Calculated properties

| compound | space group | system | measured | theory | remark | result |
|---|---|---|---|---|---|---|
| alpha-ferric oxide | R-3c, #167 | - | band gap = 2.2 eV (hematite, direct) | HSE | - | calculated band gap 2.3 eV |
| Ba2CaTaO6 | C2/m | -1% biaxial strain in the (001) plane | - | r²SCAN | - | volume 15 Å³ per atom |
| C4Br4S3 | P-1 | -0.75% biaxial strain in the (010) plane | - | r²SCAN+D3(BJ)-ATM | - | electron effective mass 1.43 electron masses |
| Cs2NaNbOF5 | I4mm, #107 | [110] axis strained uniaxially by -1% | - | SevenNet-0 (machine-learned potential) | - | energy relative to the unstrained cell 0.202 meV/atom; uniaxial stress, positive in tension -0.349 GPa |
| AgZn5 | Cmmm, #65 | +1.2% equibiaxial strain in (001) | - | r²SCAN | - | volume 15 Å³ per atom |
| NbTaCu2Al4 | C2 | - | - | HSE | - | density of states within about 0.4 eV of the Fermi level 0.508 states/eV per atom |
| antifluorite K2ReCl6 | Fm-3m | - | - | SCAN | not the ground state | magnetic moment 0.3 μB per atom |
| K2AgYb3S6 | C2/m, #12 | - | - | HSE12 | - | volume 24 Å³ per atom |
| U2Co3Si | P63/mmc, #194 | +1.2% equibiaxial strain in (0001) | - | LDA | - | density of states within about 0.4 eV of the Fermi level 1.642 states/eV per atom; largest spin moment on one atom 0.000 μB |
| 211 MAX phase Ti2AlC | - | +1.5% equibiaxial strain in (10-10) | - | HSE03 | - | density of states within about 0.2 eV of the Fermi level 0.262 states/eV per atom; energy relative to the unstrained cell 6.832 meV/atom; mean in-plane stress, positive in tension 5.053 GPa |
| orthorhombic nickel germanide | - | - | - | LDA | - | density of states within about 0.2 eV of the Fermi level 0.293 states/eV per atom |
| hafnium | Pm-3n, #223 | - | - | OFR2 | - | density of states within about 0.2 eV of the Fermi level 2.343 states/eV per atom |
| Ba2SOCl2 | C2, #5 | - | - | HSE12s | doubtful | hole mass (harmonic mean over directions) 3.146 m_e |
| Mg3V2S8 | R-3m, #166 | - | - | HSE | - | calculated smallest direct gap 1.593 eV |
| Fr3RbCu4 | Pmmm, #47 | - | - | r²SCAN+rVV10+SOC | - | volume 37 Å³ per atom |
| L12 Au3Cu | - | +1% equibiaxial strain in (110) | - | GGA-PBEsol | - | energy relative to the unstrained cell 1.223 meV/atom; mean in-plane stress, positive in tension 1.735 GPa |